- tetragonal RhCrTa₂ (space group P4/mmm): r2SCAN colour CIELAB (L*) 80, colour CIELAB (a*) 0.00, colour CIELAB (b*) 1, colour CIELAB (C*) 1
- Pt3Zn (space group C2/m): r2SCAN colour CIELAB (L*) 84, colour CIELAB (a*) 1, colour CIELAB (b*) 4, colour CIELAB (C*) 4
- Cu5Zn7Ga (space group Imm2): r2SCAN colour CIELAB (L*) 92, colour CIELAB (a*) -1, colour CIELAB (b*) 2, colour CIELAB (C*) 2
- orthorhombic Ga₈Ni₃Ca₃ (space group Immm): r2SCAN colour CIELAB (L*) 78, colour CIELAB (a*) 0.00, colour CIELAB (b*) 4, colour CIELAB (C*) 4